Computed values

LaPtI (space group P-3m1) was studied in rVV10, where its bulk modulus B0 equals 33 GPa.

La₄Pd₃Ag (space group Pmm2) was studied in N12, where its electronic density of states near the Fermi level (within about 0.4 eV) equals 1.014 states/eV per atom.

TlAsTe₂ (space group R3̄m) was studied in SOGGA, where its volume equals 28.8 Å^3/atom.

Within r²SCAN, the point defect Pb_{Sn} in SrIr₂GaSn (space group Cmme) (1 of 6 replaced) is found to have a cell parameter a of 6.260 Å, a unit cell dimension b of 6.266 Å, a unit-cell parameter c of 10.60 Å, a doped-site bond distance d_avg, averaged over the 5 nearest neighbours of 2.708 Å and a volume change per atom of 0.601 %.

The (0 1 0) facet of C54 titanium digermanide (space group Fddd) (10.7 Å thick film) was studied in LDA, where its calculated band gap equals 0.00 eV. Measurements on bulk TiGe2 (Fddd) find a band gap of 0 eV (metallic, no gap).

Within r²SCAN, an isolated sheet of arsenic dioxide is found to have an EA of 4.78 eV.

Y₂ScN₃ (space group Immm) was studied in PBEsol, where its isotropic shear modulus μ (Hill approximation) equals 134.9 GPa, its modulus of elasticity (Hill average) equals 324.1 GPa, its isotropic Poisson ratio (VRH) equals 0.202, its speed of sound (longitudinal, polycrystalline) equals 8.089 km s⁻¹, its speed of sound (shear waves, polycrystal) equals 4.945 km s⁻¹ and its Debye temperature from elastic constants equals 686.4 K.

Within PBEsol+SOC, the (0001) facet of FeCu₂Al₄ (space group R3̄m) (19.7 Å thick film) is found to have a surface formation energy of 1.60 J/m².